Q: What does PBEsol (partly with r2SCAN force constants) + T-matrix and Boltzmann transport give for Zn on Ga's site in α-Ga2O3 (R-3c) (charge +1, 2 unpaired electrons, no free-carrier scattering, 1e20 defects/cm³, averaged over directions) (remark: the same calculation in r2SCAN missed its lab check on dopants that give free carriers; the defect's scattering is probably a little low; leaves out scattering by the defect's spin or reorientation; the change in the bonds probably reaches beyond the atoms calculated; sensitive to a small gap between the defect's levels)?
A: The lattice thermal conductivity (LTC) at T = 200 K is 22.9 W/(m K), the lattice thermal conductivity (LTC) at T = 400 K is 10.3 W/(m K) and the lattice thermal conductivity (LTC) at T = 600 K is 6.81 W/(m K).